First-principles data

formula	space group	functional	remark	formation energy [eV per atom]
Co4Al3Si	#123	HSE	doubtful	-0.49
VRuP	#216	r²SCAN	-	-0.63
NbCu2	#71	RPA@PBEsol	doubtful: it includes the strain energy of another functional's geometry	0.11
HfPtSn2S8	#12	r²SCAN	-	-0.79
MgCdZn2Te4	#38	SCAN+rVV10	doubtful: it includes the strain energy of another functional's geometry	-0.51
MgHfAgZn	#216	LDA	-	-0.16
In3P2As	#119	SCAN	doubtful: it includes the strain energy of another functional's geometry	-0.34
BeZn5SSe5	#6	r²SCAN	-	-0.87
Rb3K3TeS2Se3	#146	PET-MAD-S 1.6 (machine-learned potential)	-	-1.10
MoNi6Al	#123	PET-OMat-S (machine-learned potential)	-	-0.26
AgIn3As2Se2	#115	r²SCAN	-	-0.46
ZrAgGa5	P4/mmm	HSE	doubtful: it includes the strain energy of another functional's geometry	-0.16
La3AuGa2	P4/mmm	r2SCAN+rVV10	-	-0.68
AgCuIn2Te4	I-42m	GGA-PBEsol	-	-0.22
CaScTiPt2	#119	GGA-PBEsol	-	-0.85
HfZr2S6	C2/m	MS2	doubtful: it includes the strain energy of another functional's geometry	-1.70
Hf4RhAu	#123	MS0	-	-0.61
Rb2TeSOF4	#8	LDA	doubtful: it includes the strain energy of another functional's geometry	-2.05
PtCoSi	#129	optB86b-vdW	-	-0.54
WCu4Al	#65	optB88-vdW	-	0.12
InGa2PSb2	#8	LDA	-	-0.16
LaMo2Si2C	#123	HSE	doubtful: it includes the strain energy of another functional's geometry	-0.53
CsKBe2Br6	#8	MS1	-	-1.50
Cs2GeF4Br2	#139	SevenNet-0 (machine-learned potential)	-	-2.20